Simulation summary

Compound  Case  Method  Remark  Result
supported Re_2 cluster on bare β-phase Mo₂N(001)  lowest-energy flat-lying configuration  GGA-PBEsol  -  shortest Re-Re distance in the cluster 2.43 Å; closest contact with a surface N atom 1.94 Å; net Bader charge of the cluster -0.33 e; total Hirshfeld spin moment of the cluster 0.7 μ_B; adhesion energy relative to the free cluster frozen in its supported geometry (positive = bound) 9.50 eV
Re_3/α-cristobalite SiO₂(101) with 4.9 single Si–OH groups per nm²  lowest-energy flat-lying configuration  r2SCAN+rVV10  may include a change of the surface itself; the flat form isn't level  shortest Re-Re distance in the cluster 2.21 Å; closest contact with a surface O atom 2.24 Å; net Bader charge of the cluster 0.16 e; total Hirshfeld spin moment of the cluster 1.1 μ_B; adhesion energy relative to the free cluster frozen in its supported geometry (positive = bound) 2.01 eV
cluster of 6 Re atoms on the clean Ta termination of θ-TaN(0001)  lowest-energy flat-lying configuration  GGA-PBEsol  -  shortest Re-Re distance in the cluster 2.40 Å; closest contact with a surface Ta atom 2.45 Å; net Bader charge of the cluster -2.95 e; total Hirshfeld spin moment of the cluster 0.0 μ_B; adhesion energy relative to the free cluster frozen in its supported geometry (positive = bound) 25.33 eV